DFT results

Sn3Si3N8 (Pm), Bi on the Si site (site 2 of 3), sublattice concentration 1/6; GGA-PBEsol (remark: doubtful); net μ_spin per cell: 0.500 μ_B; maximum atom-resolved spin moment: 0.079 μ_B
Cd2Mg2S3Se (Pmm2), Bi on the Mg site (next to 4 S), 25% Bi-doped; PBEsol+D3(BJ) (remark: doubtful); net μ_spin per cell: 0.359 μ_B; maximum atom-resolved spin moment: 0.190 μ_B
CaMn2O4 (Fddd), Ge on the Mn site, sublattice concentration 1/8; WC; net μ_spin per cell: 5 μ_B; maximum atom-resolved spin moment: 4.470 μ_B
NaLi2H3 (P-3m1), Ca on the Na site, sublattice concentration 1/9; GGA-PBE; net μ_spin per cell: 1 μ_B; maximum atom-resolved spin moment: 0.207 μ_B